## Cs2InBiI6(10-10) in R-3, No. 148, 10.2-Å-thick slab
r²SCAN results
surface formation energy: 0.14 J/m²

## Hg4ZnSe2Te3(11-20) in R3m, No. 160, 4.4-Å-thick slab
LDA results
remark: doubtful: it includes the strain energy of another functional's geometry
surface formation energy: 0.20 J/m²

## MoRhCo2(11-20) in P3m1, No. 156, 5.3-Å-thick slab
HSE results
remark: doubtful: it includes the strain energy of another functional's geometry
surface formation energy: 2.27 J/m²

## Ca4Pt2Pd in R-3m, (0001) surface, 7.9 Å film
MS1 results
surface formation energy: 0.55 J/m²

## Cu2ZnO3(100) in Pmmn, No. 59, 3.9-Å-thick slab
HSE results
remark: doubtful: it includes the strain energy of another functional's geometry
surface formation energy: 0.76 J/m²

## Sr2SiF8(001) in C2/m, No. 12, 13.1-Å-thick slab
vdW-DF3-opt2 results
remark: doubtful: it includes the strain energy of another functional's geometry
surface formation energy: 0.64 J/m²

## Fe2Pt3(010) in Fdd2, No. 43, 6.5-Å-thick slab
HSE results
remark: doubtful: it includes the strain energy of another functional's geometry
surface formation energy: 2.12 J/m²

## Cs2AgCuO4 in Amm2, (010) surface, 7.8 Å film
r2SCAN+rVV10 results
remark: doubtful: it includes the strain energy of another functional's geometry
surface formation energy: 0.29 J/m²

## scheelite-type CaMoO4(001) in I4_1/a, No. 88, 11.3-Å-thick slab
CHGNet 0.3.0 (machine-learned potential) results
surface formation energy: 0.27 J/m²

## Hg3S2Se(010) in Cc, No. 9, 6.3-Å-thick slab
vdW-DF2 results
remark: doubtful: it includes the strain energy of another functional's geometry
surface formation energy: 0.37 J/m²

## ZnGaNO(010) in Pmc2_1, No. 26, 11.2-Å-thick slab
r²SCAN results
surface formation energy: 1.52 J/m²

## Sr5CaO6(010) in C2/m, No. 12, 16.1-Å-thick slab
LDA results
remark: doubtful: it includes the strain energy of another functional's geometry
surface formation energy: 1.32 J/m²

## Sc4GeO8 in C2/m, (100) surface, 15.1 Å film
rigid-ion Morse (force field) results
surface formation energy: 1.97 J/m²

## NiAs-type AlP(11-20), 10.7-Å-thick slab
SevenNet-0 (machine-learned potential) results
surface formation energy: 0.62 J/m²

## TaCu2(11-20) in P6/mmm, No. 191, 6.3-Å-thick slab
EAM (force field) results
surface formation energy: 1.68 J/m²

## ZrHgS2(11-20) in R-3m, No. 166, 3.6-Å-thick slab
GGA-PBEsol results
surface formation energy: 0.53 J/m²